At the DFT-PBEsol level, a F–As defect pair (F_i–As_Ge) in diamond-cubic Ge (exp. lattice, q = 0, C3v) (remark: the cell may be too small) shows a bond length F-Ge (the shortest at the defect, 64-site cell, one k-point) of 2.034 Å.
According to r2SCAN+rVV10, an F atom (bonded to Ge of the surface) of reacted SF6 (split into F3S (on Ge), F (on Ge) and 2 × F (on Si)) on clean Si0.5Ge0.5(100)-p(2×2) with buckled dimers (surface coverage 0.82 nm⁻²) (remark: one random arrangement of the alloy; other products may be lower) has a bond length F-Ge (to the surface) of 1.75 Å and a height above the adsorbate-free surface's top heavy atom of 1.2 Å.
According to PBEsol at r2SCAN's lattice, Ge on Ga's site next to interstitial F in wurtzite GaN (space group P63mc) (charge 0, Cs symmetry) (remark: further local modes may be missing) has a bond length F-Ge (at the defect) of 1.955 Å.